formation of cyclo[CCHCHCHCHCH]* and H* from C6H6* on the (321) surface of Mo | harmonic transition-state theory on optB88-vdW//rev-vdW-DF2 (remark: the same calculation in rev-vdW-DF2 missed its lab check on barriers) | log10 of the rate constant of the forward reaction in s⁻¹ at 200 °C 4.7 | log10 of the rate constant of the forward reaction in s⁻¹ at 300 °C 6.2 | log10 of the rate constant of the forward reaction in s⁻¹ at 400 °C 7.3 | lg(k_rev/s⁻¹) at 300 °C, site-normalised, unit coverages 3.8 | log10 of the reactive sticking coefficient at 300 °C 0.0
reaction Ru(chd)(CO)2* → Ru(chd)(CO)* + CO* on Ru/Si-terminated CsCl-type RuSi(110), chd: 1,3-cyclohexadiene | harmonic transition-state theory on r2SCAN+rVV10//rev-vdW-DF2 (remark: the same calculation in rev-vdW-DF2 missed its lab check on barriers) | log10 of the rate constant of the forward reaction in s⁻¹ at 200 °C 10.6 | log10 of the rate constant of the forward reaction in s⁻¹ at 300 °C 10.9 | log10 of the rate constant of the forward reaction in s⁻¹ at 400 °C 11.1 | lg(k_rev/s⁻¹) at 300 °C, site-normalised, unit coverages 6.6
surface reaction Mo(NH3)(OH)(ads) → MoO(NH3)(ads) + H(ads) on the Mo/N-terminated (001) plane of β-Mo2N | harmonic transition-state theory on RPBE//rev-vdW-DF2 | log10 of the rate constant of the forward reaction in s⁻¹ at 200 °C 4.3 | log10 of the rate constant of the forward reaction in s⁻¹ at 300 °C 5.8 | log10 of the rate constant of the forward reaction in s⁻¹ at 400 °C 6.9 | lg(k_rev/s⁻¹) at 300 °C, site-normalised, unit coverages -1.4
the reaction CN* → C* + N* on Si-terminated TiSi(210) (axes b < c < a) | harmonic transition-state theory on RPBE//rev-vdW-DF2 | log10 of the rate constant of the forward reaction in s⁻¹ at 200 °C -3.3 | log10 of the rate constant of the forward reaction in s⁻¹ at 300 °C -0.4 | log10 of the rate constant of the forward reaction in s⁻¹ at 400 °C 1.6
reaction Ru(C6H6)(chd)* → Ru(cyclo[CCHCHCHCHCH])(chd)* + H* on Ru(0001) precovered with 1.3 chd per nm², 1.59 nm² cell, chd: 1,3-cyclohexadiene | harmonic transition-state theory on r2SCAN+rVV10//rev-vdW-DF2 (remark: the same calculation in rev-vdW-DF2 missed its lab check on clean surfaces' barriers; the search may have missed a lower arrangement of the layer; may be too fast, as any rise to the separated fragments isn't counted) | log10 of the rate constant of the forward reaction in s⁻¹ at 200 °C 7.0 | log10 of the rate constant of the forward reaction in s⁻¹ at 300 °C 8.1 | log10 of the rate constant of the forward reaction in s⁻¹ at 400 °C 8.9
CHCHCHC* dissociation to CHCHCH* + C* over the Si-terminated C54-TiSi2(111) slab | harmonic transition-state theory on r2SCAN+rVV10//rev-vdW-DF2 (remark: the same calculation in rev-vdW-DF2 missed its lab check on barriers; the surface itself rearranges; the saddle has no imaginary mode on a rigid slab; the barrier may be too low, as DFT didn't follow the whole path) | log10 of the rate constant of the forward reaction in s⁻¹ at 200 °C -1.5 | log10 of the rate constant of the forward reaction in s⁻¹ at 300 °C 1.1 | log10 of the rate constant of the forward reaction in s⁻¹ at 400 °C 3.0 | lg(k_rev/s⁻¹) at 300 °C, site-normalised, unit coverages -0.8
reaction Ta((CH3)3CN)(N(CH3)2)N* → Ta((CH3)3CN)(N(CH3)2)* + N* on N-terminated ε-TaN(10-11) | harmonic transition-state theory on r2SCAN+rVV10//rev-vdW-DF2 (remark: the same calculation in rev-vdW-DF2 missed its lab check on barriers) | log10 of the rate constant of the forward reaction in s⁻¹ at 200 °C -1.7 | log10 of the rate constant of the forward reaction in s⁻¹ at 300 °C 0.9 | log10 of the rate constant of the forward reaction in s⁻¹ at 400 °C 2.7 | lg(k_rev/s⁻¹) at 300 °C, site-normalised, unit coverages 7.3
elementary step TiHNCl* → TiHN* + Cl* at the N/Ti-terminated (100) surface of TiN | harmonic transition-state theory on RPBE//rev-vdW-DF2 | log10 of the rate constant of the forward reaction in s⁻¹ at 200 °C -1.3 | log10 of the rate constant of the forward reaction in s⁻¹ at 300 °C 1.1 | log10 of the rate constant of the forward reaction in s⁻¹ at 400 °C 2.9 | lg(k_rev/s⁻¹) at 300 °C, site-normalised, unit coverages 11.2
the reaction Pt(CH3)(CO)* → Pt(CH3)* + CO* on Si-terminated PtSi(011) (axes b < a < c) | harmonic transition-state theory on rev-vdW-DF2 (remark: this method missed its lab check on barriers; a pose with a barely broken bond is lower) | log10 of the rate constant of the forward reaction in s⁻¹ at 200 °C 2.3 | log10 of the rate constant of the forward reaction in s⁻¹ at 300 °C 4.1 | log10 of the rate constant of the forward reaction in s⁻¹ at 400 °C 5.4
reaction Al(Cp)* → Al* + (Cp)* on Al-terminated RuAl(100) | harmonic transition-state theory on rev-vdW-DF2 (remark: this method missed its lab check on barriers; DFT didn't follow the whole path) | log10 of the rate constant of the forward reaction in s⁻¹ at 200 °C 9.5 | log10 of the rate constant of the forward reaction in s⁻¹ at 300 °C 9.9 | log10 of the rate constant of the forward reaction in s⁻¹ at 400 °C 10.3 | lg(k_rev/s⁻¹) at 300 °C, site-normalised, unit coverages 7.1 | log10 of the reactive sticking coefficient at 300 °C 0.0
the reaction SiHBr3* → SiBr3* + H* on Si-terminated tetragonal MoSi2(112) | harmonic transition-state theory on rev-vdW-DF2 (remark: this method missed its lab check on barriers) | log10 of the rate constant of the forward reaction in s⁻¹ at 200 °C 8.9 | log10 of the rate constant of the forward reaction in s⁻¹ at 300 °C 9.6 | log10 of the rate constant of the forward reaction in s⁻¹ at 400 °C 10.0 | lg(k_rev/s⁻¹) at 300 °C, site-normalised, unit coverages -1.8 | log10 of the reactive sticking coefficient at 300 °C -3.2
reaction Al(N(CH3)2)2(CH3O)* → Al(N(CH3)2)(CH3O)* + N(CH3)2* on Al-terminated Al3Ta(110) | harmonic transition-state theory on optB88-vdW//rev-vdW-DF2 (remark: the same calculation in rev-vdW-DF2 missed its lab check on barriers) | log10 of the rate constant of the forward reaction in s⁻¹ at 200 °C 4.6 | log10 of the rate constant of the forward reaction in s⁻¹ at 300 °C 6.3 | log10 of the rate constant of the forward reaction in s⁻¹ at 400 °C 7.5 | lg(k_rev/s⁻¹) at 300 °C, site-normalised, unit coverages 9.9 | log10 of the reactive sticking coefficient at 300 °C 0.0